Simulation summary

At the r2SCAN level, monoclinic Ag7Al3Y2 (#10) shows a nearest neighbours (Ag–Al) of 2.65 Å, a nearest neighbours (Al–Al) of 2.71 Å and a nearest neighbours (Y–Ag) of 3.10 Å.
According to HSE06, monoclinic AcLi2PuSe4 (#10) has a calculated least direct gap of 2.32 eV.